Simulation summary

With PBEsol, we obtain for the (10-10) surface of rhombohedral cadmium cyanamide (CdCN₂) (#166) (5.1 Å thick layer) an E_vac − E_F of 4.71 eV.
Calculations on hexagonal Mg₄Zn₃(0001) surface (#176) (9.2 Å thick layer) with optB88-vdW yield an E_vac − E_F of 3.38 eV.
Calculations on tetragonal Pt₅Cu₄(1 0 0) surface (#139) (8.1 Å thick layer) with r2SCAN yield an E_vac − E_F of 4.95 eV.
With r²SCAN+SOC, we obtain for trigonal Y₂Cu₂GeSn(11-20) surface (#156) (6.5 Å thick layer) an E_vac − E_F of 4.14 eV.
With r2SCAN, we obtain for tetragonal Sr₂Cu₆As₅(1 0 1) surface (#139) (12.4 Å thick layer) (remark: doubtful: the cells may differ in a second way, such as a distortion that only some of them made, so their differences needn't come from the stated change) an E_vac − E_F of 4.20 eV.
Calculations on a neutral Ge-on-Se antisite in a sheet of ordered GeS₀.₅Se₀.₅ (32 atoms per supercell) with EV93 (remark: doubtful) yield an E_vac − E_F of 3.87 eV.
Calculations on the (001) surface of Ni4Al (I4/m) (3.5 Å film) with r2SCAN yield an E_vac − E_F of 4.82 eV.
Calculations on the (11-20) surface of Zr2Pd3NiAl2 (P3m1) (6.3 Å film) with r²SCAN+rVV10 yield an E_vac − E_F of 4.43 eV.
Calculations on orthorhombic MgSc₂In(1 1 0) surface (#47) (10.3 Å thick layer) with SG4 yield an E_vac − E_F of 3.80 eV.
With r²SCAN+D3(BJ), we obtain for a sheet of MoVS3Se (Pm) (2 layers) (remark: doubtful) an E_vac − E_F of 5.76 eV.
With r2SCAN, we obtain for the (100) surface of Sc4GeS3 (I4/mmm) (5.2 Å film) (remark: doubtful) an E_vac − E_F of 3.36 eV.
With r2SCAN, we obtain for a Br substitutional on Se in a sheet of Sn₂Te₂Se (1-in-7 replacement) an E_vac − E_F of 4.93 eV.
Calculations on tetragonal MgY₂S₃(1 1 0) surface (#139) (10.7 Å thick layer) with r2SCAN yield an E_vac − E_F of 2.29 eV.
Calculations on tetragonal Pd₂AgCu₃(1 0 1) surface (#123) (8.5 Å thick layer) with TM yield an E_vac − E_F of 4.55 eV.
Calculations on the (110) surface of Sc2HfCu (P4/mmm) (6.7 Å film) with LDA yield an E_vac − E_F of 2.95 eV.
With HSE06, we obtain for tetragonal Y₂CoAg(1 1 0) surface (#123) (9.5 Å thick layer) (remark: doubtful) an E_vac − E_F of 3.12 eV.
With HSE06, we obtain for the (110) surface of Sc5Co4Cu (P4/mmm) (8.7 Å film) an E_vac − E_F of 3.73 eV.
With HSE06, we obtain for tetragonal ordered CoGa₀.₂Al₀.₈(1 1 0) surface (#123) (4.0 Å thick layer) (remark: doubtful) an E_vac − E_F of 4.37 eV.
Calculations on tetragonal Np₂Rh₂In(1 0 0) surface (#127) (11.2 Å thick layer) with PBEsol+D3(BJ)-ATM yield an E_vac − E_F of 3.34 eV.
Calculations on the (010) surface of Hf3ZrC2N2 (C2/m) (8.1 Å film) with HSE06 yield an E_vac − E_F of 2.98 eV.
With rev-vdW-DF2, we obtain for a (101) film of Y5RuAg4 (about 10 Å thick (on the ordered crystal's own axes), with Cu for the outermost Ag) an E_vac − E_F of 3.63 eV.
Calculations on monoclinic Pt₅Al(1 0 0) surface (#12) (11.5 Å thick layer) with HSE06 yield an E_vac − E_F of 5.38 eV.
With HSEsol, we obtain for tetragonal MnNi₂Cu(1 0 0) surface (#139) (7.2 Å thick layer) an E_vac − E_F of 4.38 eV.
With PBEsol, we obtain for a (100) film of BaPdGe3 (about 9 Å thick, with Rh for the outermost Pd) an E_vac − E_F of 3.72 eV.
With HSE12s, we obtain for the (001) surface of Ca3Mg2In2 (Immm) (10.5 Å film) an E_vac − E_F of 2.51 eV.
With HISS, we obtain for the (10-10) surface of BaAu5 (P6/mmm) (4.0 Å film) an E_vac − E_F of 4.68 eV.
Calculations on orthorhombic VRh(1 0 0) surface (#65) (14.4 Å thick layer) with PBEsol yield an E_vac − E_F of 4.63 eV.
With PBEsol, we obtain for cubic TiW₃(1 1 0) surface (#225) (8.9 Å thick layer) an E_vac − E_F of 4.79 eV.
With v2-sregTM, we obtain for a (100)-oriented film of TiPt₃ (thickness: approx. 8 Å) an E_vac − E_F of 4.86 eV.
With LDA, we obtain for a (001) film of Au2Cu (about 11 Å thick, with Ag for the outermost Au) an E_vac − E_F of 4.80 eV.
With HISS, we obtain for monoclinic Pd₄AuIn(1 0 0) surface (#12) (8.4 Å thick layer) (remark: doubtful) an E_vac − E_F of 4.71 eV.
Calculations on the (10-10) surface of TaWN (P31m) (13.5 Å film) with r²SCAN+D3(BJ)-ATM yield an E_vac − E_F of 4.26 eV.